Simulation summary

When CuSnSb in F-43m is calculated with HSE06, the calculated band gap with spin-orbit coupling is 0.00 eV.
When ordered Mg0.5Hg0.5S in P-4m2 is calculated with r2SCAN + spin-orbit coupling, the r2SCAN gap with the coupling is 1.50 eV.
We ran r2SCAN+rVV10 on Sb-121 Mossbauer data on Pd1 Pt1 Sb6 in C2/m and found that its mean isomer shift against InSb is -1.54 mm/s.
When K2 Se4 W1 in Pnma is calculated with r2SCAN+rVV10, the energy of formation is -0.9 eV/atom.
We ran r2SCAN on Ac1 O6 Ru1 Sc1 in P312 and found that its site moments (Ru) is 1.13 μB and its site moments (O) is 0.06 μB.
When Al2 Ca1 Se4 in I422 is calculated with r2SCAN+rVV10, the shear modulus is 22.1 GPa, the Young's modulus is 56.0 GPa, the Poisson ratio is 0.27, the density is 3.91 g/cm³, the hydrostatic bulk modulus is 38.3 GPa and the universal anisotropy index is 1.8.
We ran r2SCAN+U on Ca1 Ni1 O6 Ti2 in C2/c and found that its electrons per atom (filled shells, Ni 3d) is 8.2, its band centre from the valence band top (filled shells, Ni 3d) is -2.59 eV, its electrons per atom (filled shells, Ti 3d) is 2.0, its band centre from the valence band top (filled shells, Ti 3d) is -3.50 eV, its electrons per atom (filled shells, O 2p) is 5.0 and its band centre from the valence band top (filled shells, O 2p) is -2.81 eV.
When Al3 Ga2 Mg1 in C2/m is calculated with r2SCAN, the field gradient Vzz (Mg) is 0.07 ×10²¹ V/m², the field gradient's asymmetry (Mg) is 0.65, the quadrupole coupling size (Mg) is 0.335 MHz and the highest NQR line (Mg) is 0.094 MHz.
When Mg8 Mn3 O11 in R-3m is calculated with HSE06, the sizes of the largest moments within atomic spheres (Mn) is 4.25 μB.
We ran r2SCAN shifted to the HSE06 gap on Zr2CoIrSb2 in Pm and found that its refractive index at long wavelengths is 3.88, its electronic permittivity is 15.1, its refractive index at 589 nm is 4.84, its birefringence at long wavelengths is 0.015, its birefringence at 589 nm is 0.028 and its onset of direct absorption at 1 per μm is 2.05 eV.
When O8 Rb1 Se2 Tb1 in P-3 is calculated with r2SCAN, the electron mass (in the ab plane) is 0.59 m_e and the electron mass (along c) is 0.67 m_e.
When Ni7 Pt4 Ta1 in P-1 is calculated with r2SCAN, the states at Fermi level with spin-orbit coupling is 0.87 per eV per atom and the cohesive energy with spin-orbit coupling is 5.22 eV/atom.
We ran r2SCAN on Cu4 Ti1 Zn1 in Pmmm and found that its width of hyperbolic range is 0.00 eV and its mean interband ε2 from 800 to 2500 nm is 43.
When In1 Ni1 Sc1 Zn1 in F-43m is calculated with r2SCAN, the states at the Fermi level per eV per atom of its element (Sc 3d) is 0.77, the states at the Fermi level per eV per atom of its element (Ni 3d) is 0.49, the states at the Fermi level per eV per atom of its element (Zn 3d) is 0.013, the states at the Fermi level per eV per atom of its element (In 5s) is 0.019 and the states at the Fermi level per eV per atom of its element (In 5p) is 0.28.
When Ir1 Rh2 Zn3 Zr3 in P-62m is calculated with r2SCAN, the energy of formation is -0.7 eV/atom.
When As1 P2 Sc6 Te3 in C2/m is calculated with r2SCAN, the resistivity times mean free path along worst axis is 56.2 ×10⁻¹⁶ Ω m².
When C7H16N8O4S2 in C2 is calculated with r2SCAN+rVV10, the energy above hull is 68 meV/atom, the cohesive energy is 4.41 eV/atom and the density is 1.65 g/cm³.
When Ag1 Ba2 Ga3 Pt4 in P-4m2 is calculated with r2SCAN, the nearest neighbours (Pt–Ga) is 2.54 Å, the nearest neighbours (Pt–Ag) is 2.71 Å and the nearest neighbours (Ba–Pt) is 3.38 Å.
When Al1 Ir2 Zn1 in P4/mmm is calculated with r2SCAN, the energy of formation is -0.7 eV/atom.
We ran r2SCAN shifted to the HSE06 gap on F6 Ga1 Pt1 in P-1 and found that its refractive index at long wavelengths is 1.68, its electronic permittivity is 2.82, its refractive index at 589 nm is 1.71, its birefringence at long wavelengths is 0.048, its birefringence at 589 nm is 0.055 and its Abbe number is 26.
We ran r2SCAN on Ag1 Ge1 Li2 in R-3m and found that its wavelength (dip in reflectance) is 460 nm and its reflectance (dip in reflectance) is 26 %.
We ran r2SCAN on Ir6ZnGa5 in Immm and found that its electrons per atom (filled shells, Ir 5d) is 8.2, its band centre from the Fermi level (filled shells, Ir 5d) is -3.52 eV, its electrons per atom (filled shells, Zn 3d) is 10, its band centre from the Fermi level (filled shells, Zn 3d) is -7.76 eV, its electrons per atom (filled shells, Ga 4s) is 1.0 and its band centre from the Fermi level (filled shells, Ga 4s) is -8.72 eV.
We ran r2SCAN on Al1 Ba5 in P4/mmm and found that its states at the Fermi level is 0.48 per eV per atom.
When Ba2 O6 Pt1 Y1 in Fm-3m is calculated with r2SCAN (remark: metallic, and in good metals electrons carry most of the heat), the bulk over shear modulus is 1.92, the longitudinal sound speed is 5.82 km/s, the transverse sound speed is 3.23 km/s, the mean sound speed is 3.60 km/s, the Debye temperature is 438 K and the minimum lattice thermal conductivity is 1.1 W/(m K).